DFT results

* hcp elemental ruthenium, J ∥ [0001] on (11-20), single crystal, Fuchs-Sondheimer-type diffuse surfaces with p = 0: r²SCAN + a Boltzmann size-effect model (remark: not checked against measurements) resistivity of a 5 nm wide square wire at 295 K 10.2 μΩ cm, resistivity of a 10 nm wide square wire at 295 K 8.06 μΩ cm, resistivity of a 20 nm wide square wire at 295 K 6.83 μΩ cm
* interstitial Cl in a non-crystalline In-Ga-Zn mixed oxide (In:Ga:Zn = 3:1:1 by moles of metal), at a site where it is a chloride anion at net charge -1, Cl bound to In neighbors at 2.62 and 2.80 Å, electron chemical potential at the CBM, μ_Cl = ½μ(Cl2): HISS (remark: a learned potential made the glass; not checked against measurements; one site in one model) E_f (q = -1) -0.92 eV
* half-monolayer (2×1) phase of O in triply coordinated sites on Mo(110), C atom (in C9H17N2Zr; bonded to 3 H and N; one of 4 alike) of reacted ZrCp(NMe2)3 (split into C9H17N2Zr (on Mo and O) and C2H6N (on Mo)), adsorbed at an areal density of 0.89/nm²: r²SCAN ΔSCF on r²SCAN+rVV10 geometries (remark: not checked against measurements; other products may be lower) ΔBE(C 1s) vs. C bonded to 3 H and N in CpZr(NMe2)3(g), after adding the work function Φ of the adsorbate-free surface -0.68 eV, initial-state part of the C 1s shift (relative to C bonded to 3 H and N in gaseous ZrCp(NMe2)3, after adding the adsorbate-free surface's work function) 1.27 eV, final-state (screening) part of the C 1s shift (relative to C bonded to 3 H and N in gaseous ZrCp(NMe2)3, after adding the adsorbate-free surface's work function) -1.95 eV
* substitutional fluorine impurity (F_O) in an amorphous oxide of In and Ga in the atomic ratio 3:1, at the oxygen site with four indium nearest neighbours at 2.13, 2.21, 2.31 and 2.64 Å prior to defect formation: DD-PBE0 (remark: a learned potential made the glass; not checked against measurements; one site in one model) energy of reaction of ½F2 with the oxygen vacancy of charge 0 to give a filled site of charge +1 (Fermi level at the bottom of the conduction band, negative if energetically favourable) -5.07 eV, energy of reaction of ½F2 with the oxygen vacancy of charge +2 to give a filled site of charge +1 (Fermi level at the bottom of the conduction band, negative if energetically favourable) -4.47 eV
* GaN (wurtzite), Mg content 12.5% and Ti content 12.5% of cation sites, cell relaxed to zero stress, single Ga36Mg6Ti6N48 SQS, all units switched together via the layered hexagonal phase: DFT-PBEsol (remark: the same calculation in r2SCAN+rVV10 missed its lab check; real films switch at far lower fields) forward-switching intrinsic Ec, from the steepest gradient of the energy–polarization path 25.8 MV/cm, intrinsic coercive field from the maximum slope of the switching path, backward 26.7 MV/cm
* copper dialuminide (CuAl2) [I4/mcm, No. 140], exchange of a host Al atom with a neighboring Al vacancy, 2.7 Å hop along (-0.32, -0.32, 0) in fractional coordinates: RPBE + a wind-force scattering model (remark: the same calculation in r2SCAN missed its lab check) wind effective charge–resistivity product K for current along the hop direction (negative if the atom is pushed with the electrons) -74 μΩ cm
* gaseous CrOCl, name: chlorooxochromium: binary-encounter-Bethe (BEB) theory on Hartree-Fock orbitals with an ωB97M-V threshold (remark: not checked against measurements; its ionization threshold is unsure; Hartree-Fock's electronic state may differ from DFT's) electron-impact total ionization cross section (TICS) at 10 eV 0.0193 Å², electron-impact total ionization cross section (TICS) at 12 eV 0.109 Å², electron-impact total ionization cross section (TICS) at 15 eV 0.921 Å², electron-impact total ionization cross section (TICS) at 20 eV 2.56 Å², electron-impact total ionization cross section (TICS) at 30 eV 4.83 Å², electron-impact total ionization cross section (TICS) at 50 eV 6.80 Å²
* isolated system of one neutral selenium atom and one neutral strontium atom, lowest electronic state found, classical scattering, repulsive part of the potential, vs. center-of-mass energy: scalar-relativistic Hartree-Fock (remark: not checked against measurements) elastic momentum-transfer cross section Qm at 100 eV 4.86 Å², elastic momentum-transfer cross section Qm at 300 eV 2.88 Å², elastic momentum-transfer cross section Qm at 1000 eV 1.49 Å², elastic momentum-transfer cross section Qm at 3000 eV 0.786 Å²
* amorphous form of InGaZnO4, O atom (bonded to 1 In and 2 Ga at 1.86 to 2.15 Å), defect-free, melt-quenched sample 3: LAK on r²SCAN geometries (remark: such values missed their lab check; a learned potential made the glass; the sign means little, as η is near 1) C_Q(¹⁷O) -3.82 MHz
* a-In-Ga-O (cation ratio In:Ga = 1:1), In atom (bonded to 4 O; 3.78 Å from the defect) at an O vacancy (charge 0; the missing O was bonded to 1 In and 2 Ga; nearest metals Ga at 1.6 Å, In at 2.2 Å, Ga at 3.1 Å, Ga at 3.7 Å and In at 3.8 Å): DFT-r2SCAN (remark: such values missed their lab check, which had only other elements; a learned potential made the glass) quadrupole coupling constant C_Q of ¹¹⁵In -160 MHz, asymmetry parameter η of the electric field gradient tensor 0.80
* clean ruthenium (0001) versus OH-terminated amorphous TiO2 (4.1 OH/nm²), initial uptake of TiCl4 with no inhibitor, precursor pressure at the surface 10 Pa: transition-state theory on optB88-vdW//r²SCAN+rVV10 (no better than guessing on published processes) (remark: r2SCAN+rVV10 missed its lab check on sticking probabilities; first steps on ideal surfaces, not a film's selectivity; one patch of a glass that a learned potential made; this approach missed its lab check on selectivity; uptake on Ru(0001) may be too high; uptake on TiO2 may be too high) log10[uptake rate on Ru(0001) / uptake rate on TiO2] at 150 °C 0.0, log10[uptake rate on Ru(0001) / uptake rate on TiO2] at 250 °C 0.0, log10[uptake rate on Ru(0001) / uptake rate on TiO2] at 350 °C 0.0
* amorphous form of Ga2O3, Ga atom (neighbours O at 1.86, 1.88, 1.91, 1.94 and 2.07 Å; nearest metal Ga at 2.80 Å; 2.57 Å from the defect) at interstitial H (charge +1; as a hydroxyl; nearest metals Ga at 2.5 Å, Ga at 2.6 Å, Ga at 2.6 Å, Ga at 3.2 Å and Ga at 3.3 Å): r²SCAN ΔSCF (remark: not checked against measurements; a learned potential made the glass; without the cell's charged background, about 0.2 eV higher per unit of positive charge) ΔEB(Ga 2p) with respect to the pristine-film Ga average 0.14 eV
* aluminium nitride (AlN) [P63mc, No. 186], hexagonal wurtzite, tensile loading parallel to [10-11], cell otherwise free to deform: DFT-r2SCAN stored elastic energy at 15% elongation 205.8 meV/atom, stored elastic energy at 17.5% elongation 270.6 meV/atom, stored elastic energy at 20% elongation 339.1 meV/atom, stored elastic energy at 20.6% elongation 356.9 meV/atom, stored elastic energy at 21.2% elongation 373.6 meV/atom, stored elastic energy at 21.9% elongation 390.5 meV/atom
* (111)B-oriented GaAs with a clean 2×2 surface, reaction Ga(CH3)3(g) → Ga(CH3)2* + CH3* (dissociative adsorption) at two atoms of one trimer (bare As and bare As), in-plane supercell area 1.66 nm²: ωB97M-V//r²SCAN+rVV10 (remark: r2SCAN+rVV10 missed its lab check on barriers; other bonds change too) activation energy of the reverse reaction 0.82 eV
* YF3(010) facet, reaction Y* + 3 F* + Si(CH3)3(OCH3)(g) → Y vacancy + YF2(OCH3)(g) + SiF(CH3)3(g) at a top Y atom (originally bonded to 8 F), 1.66 nm² slab cell: HSE06-D3(BJ)//r²SCAN+rVV10 (remark: r2SCAN+rVV10 missed its lab check on which materials etch) net reaction energy per atom removed 5.98 eV
* one Zn atom on free-standing monolayer h-BN with a single B vacancy whose 3 rim atoms are replaced by O, initial adsorption site, periodic layer of 71 atoms per supercell: HSE06+rVV10 on r²SCAN+rVV10 geometries highest occupied level relative to vacuum on the atom side -5.84 eV, LUMO energy relative to the vacuum level on the atom's side -1.13 eV
* ε-Au3In, at the r2SCAN equilibrium geometry, lattice constants ordered a < c < b: DFT-r2SCAN ρ₀λ product along a (constant mean free path approximation) 8.38 ×10⁻¹⁶ Ω m², ρ₀λ product along b (constant mean free path approximation) 9.36 ×10⁻¹⁶ Ω m², ρλ along the c axis at constant λ 10.8 ×10⁻¹⁶ Ω m², ρλ (constant λ, from direction-averaged σ) 9.41 ×10⁻¹⁶ Ω m²
* indium monophosphide (InP) [F-43m, No. 216], ordered alloy with scandium at a site fraction x = 1/8 on the indium sublattice, neutral In7ScP8 supercell, space group F-43m, uniaxial tension along [111], all other stress components relaxed: RPBE true stress at 15% elongation 9.12 GPa, true stress at 16.2% elongation 9.09 GPa, true stress at 17.5% elongation 8.70 GPa
* the gas-phase reaction TaI4 → TaI3 + I: rev-vdW-DF2//PBE0-D3(BJ) (remark: not checked against measurements) enthalpy of reaction at 298 K 311.0 kJ mol⁻¹
* clean AlN (10-10) facet, neutral Be atom on Al's site, in-plane supercell area 1.23 nm²: r²SCAN+rVV10 (remark: a carrier lies partly on the slab's underside) Bader charge of the Be atom (in the top atomic layer) 1.73 e, Bader charge of the Be atom (in the third atomic layer) 1.73 e, Bader charge of the Be atom (in the sixth atomic layer) 1.73 e
* polar orthorhombic (Pca21) ZrO2 with Al on 6.25% of the cation sites and Ta on 6.25% of the cation sites, stress-free, one quasi-random Zr28Al2Ta2O64 cell: DFT-HSE06 (remark: not checked against measurements) theoretical Eg (counting any defect levels) 5.4 eV
* amorphous In-Ga-Zn-O (In:Ga:Zn = 3:1:2), O atom (bonded to 2 In and 1 Zn at 1.88 to 2.07 Å), defect-free, melt-quenched sample 4: HSE06 on r²SCAN geometries (remark: such values missed their lab check; a learned potential made the glass) C_Q(¹⁷O) 5.35 MHz
* lithium metaniobate (LiNbO3) [R3c, No. 161], LiNbO3-type phase, stretched in the [2-1-13] direction under uniaxial stress conditions: DFT-PBEsol (remark: not checked against measurements) engineering strain corresponding to the ideal tensile strength 8.7 %
* gaseous SeO, name: selenium monoxide: ωB97M-V without VV10//ωB97X-D3(BJ) dipole moment μ 2.28 D